Simulation summary

1. dissociation of adsorbed H2O2 into adsorbed OOH and H on Rh(111) at an EtCp precoverage of 1.9 nm⁻², 1.57 nm² cell: r2SCAN+rVV10//rev-vdW-DF2 (remark: the same calculation in rev-vdW-DF2 missed its lab check on clean surfaces' barriers; any barrier to entering the layer is left out; the slab's lower magnetic state isn't used; a reactant or product has no intact minimum) ETS relative to the gas-phase reactant -0.22 eV
2. dissociation of adsorbed Ru(CH2CHCHCH2)(CO)3 to adsorbed Ru(CH2CHCHCH2)(CO)2 and CO on the Ru(0001) surface with CH2CHCHCH2 preadsorbed at a coverage of 1.9 nm⁻², 1.59 nm² cell: rev-vdW-DF2 (remark: this method missed its lab check on clean surfaces' barriers) ETS relative to the gas-phase reactant -3.48 eV, ΔETS relative to the clean surface (gas-phase reference for both) 0.05 eV
3. WOF4(ads) → WOF3(ads) + F(ads) on WSi2(112) (tetragonal, Si termination, W precoverage 18.5 nm⁻²), 1.24 nm² cell: RPBE//rev-vdW-DF2 (remark: the layer is metastable; only an estimate, as no saddle converged; the top lies below the separated reactants or products) ETS relative to the gas-phase reactant -4.16 eV
4. reaction Ti(N(CH3)2)3(Cp)* → Ti(N(CH3)2)3* + (Cp)* on Si/Ti-terminated C54-TiSi2(131) (axes a < b < c): RPBE//rev-vdW-DF2 ETS relative to the gas-phase reactant 0.42 eV
5. reaction chd* → cyclo[CH2CHCHCHCHCH]* + H* on Mo(110) precovered with 2.9 (CH3)3CN per nm², 1.75 nm² cell, chd: 1,3-cyclohexadiene: r2SCAN+rVV10//rev-vdW-DF2 (remark: the same calculation in rev-vdW-DF2 missed its lab check on clean surfaces' barriers; any barrier to entering the layer is left out) ETS relative to the gas-phase reactant -1.45 eV
6. the reaction SiCl3N(CH3)2* → N(CH3)2* + SiCl3* on Ni/Si-terminated NiSi(010) (axes b < a < c): RPBE//rev-vdW-DF2 (remark: a lower path, on which other bonds change too, may exist; only an estimate, as no saddle converged) ETS relative to the gas-phase reactant 1.16 eV
7. reaction Rh(CH2CHCH2)(CO)2* → Rh(CH2CCH2)(CO)2* + H* on Si-terminated MnP-type RhSi(011) (axes b < a < c) precovered with 3.8 CH2CHCH2 per nm², 1.58 nm² cell: r2SCAN+rVV10//rev-vdW-DF2 (remark: the same calculation in rev-vdW-DF2 missed its lab check on clean surfaces' barriers; the layer has a lower arrangement that the search missed; the surface itself rearranges; the barrier may be too low, as DFT didn't follow the whole path; any barrier to entering the layer is left out) ETS relative to the gas-phase reactant -0.50 eV
8. reaction SiHCl3* → SiCl3* + H* on Si-terminated IrSi(011) (axes b < a < c) precovered with 7.6 Si per nm², 1.57 nm² cell: RPBE//rev-vdW-DF2 ETS relative to the gas-phase reactant 0.67 eV, ΔETS relative to the clean surface (gas-phase reference for both) 0.27 eV